1. Sr₄Bi₂O₉ (space group P2₁/c, No. 14), W_Bi, 4e site (0.33, 0.51, 0.84), in equilibrium with the decomposition products of the host: r2SCAN with HSE06 band edges E_f(q = +1, EF = E_VBM) -1.65 eV
2. AgBiCu₂F₈ (space group I422, No. 97): r2SCAN rms displacement of F along c at 298 K 0.156 Å, u_rms,⊥c(F, 298 K) 0.140 Å
3. GdMoN3 (space group C2/c): r2SCAN Gd root mean square displacement (1D RMSD) at 298 K 0.083 Å, Mo root mean square displacement (1D RMSD) at 298 K 0.067 Å, N root mean square displacement (1D RMSD) at 298 K 0.091 Å
4. BaCa₂IrO₅ (space group Immm, No. 71): r2SCAN elastic constant C11 344 GPa, elastic constant C12 51.3 GPa, elastic constant C13 86.1 GPa, elastic constant C22 240 GPa, elastic constant C23 74.7 GPa, elastic constant C33 241 GPa
5. Pd₃Ag₂Au₄ (space group C2/m, No. 12): r2SCAN Ag-site field-gradient asymmetry parameter 0.14
6. Ca₃VCl₈ (space group R3̄m, No. 166): r2SCAN+SOC mL(V) with the spin axis along [−0.13 0.13 1] -0.025 Bohr magnetons
7. BaSr₂GaO₄F (space group I4/mcm, No. 140), La_Ba, Δμ at the growth limit of lowest defect ΔHf: r2SCAN with HSE06 band edges (remark: further charges may be stable) E_f(q = +1, EF = E_VBM) -2.75 eV, E_f(q = -1, EF = E_VBM) 7.37 eV
8. tetradymite-type Sb₂Te₂Se: r2SCAN+rVV10 electric field gradient (EFG) Vzz at antimony nuclei -0.51 ×10²¹ V/m², Sb-site field-gradient asymmetry parameter 0.00, Sb quadrupolar coupling magnitude 6.72 MHz, Sb NQR frequency ν_NQR (highest line) 2.02 MHz
9. Cs₂Zn₃S₄ (space group Ibam, No. 72), conduction-band electrons: HSE06+SOC 300 K Seebeck coefficient when doped to 1e+20 carriers per cubic centimeter -71 μV/K
10. CaLa2Co (space group R3m): r2SCAN energy of cohesion 3.63 eV atom⁻¹, DOS at EF 0.78 per eV per atom, bare Sommerfeld coefficient 7.40 mJ/(mol K²), D_calc 4.55 g/cm³
11. Na₂Ag(CO₃)₂ (space group P2₁/c, No. 14): r2SCAN shifted to the HSE06 gap direct-transition absorption onset at α = 10 × 10⁴ cm⁻¹ 2.26 eV
12. Te₂SeO₇ (space group Pmn2₁, No. 31), Teᵢ, in equilibrium with the host's decomposition products: r2SCAN+rVV10 with HSE06 band edges (remark: further charges may be stable) E_f(q = +1, EF = E_VBM) 1.24 eV
13. PbS(100)/PbSe(100): r2SCAN+rVV10 with HSE06 band edges conduction-band offset (film minus the substrate) 0.12 eV
14. SiO₂(101) [I4̄2d]/TeO₂(101) stack: r2SCAN+rVV10 W_sep 1.08 J m⁻², potential step due to the interface dipole 0.69 eV
15. RbSmHgTe₃ (space group Cmcm, No. 63): r2SCAN+rVV10 Hg quadrupolar coupling magnitude 117 MHz, Hg NQR frequency ν_NQR (highest line) 62.2 MHz
16. ZnSnSbAs (space group Cc, No. 9), O_As: HSE06 (remark: further charges may be stable) transition level (+1/-1) above Ev 0.19 eV, transition level (+1/-1) below Ec 0.32 eV